First-principles data

adlayer of MoCp on Mo(321), A = 1.11 nm² by rev-vdW-DF2 (remark: not checked against measurements) → average formation energy per adsorbate with respect to solid Mo, CH4 gas and H2 gas, 0.9 adsorbates/nm² 3.82 eV, average formation energy per adsorbate with respect to solid Mo, CH4 gas and H2 gas, 1.8 adsorbates/nm² 3.62 eV, average formation energy per adsorbate with respect to solid Mo, CH4 gas and H2 gas, 2.7 adsorbates/nm² 3.71 eV, average formation energy per adsorbate with respect to solid Mo, CH4 gas and H2 gas, 3.6 adsorbates/nm² 4.01 eV, average formation energy per adsorbate with respect to solid Mo, CH4 gas and H2 gas, 4.5 adsorbates/nm² 4.58 eV, average formation energy per adsorbate with respect to solid Mo, CH4 gas and H2 gas, 6.3 adsorbates/nm² 5.67 eV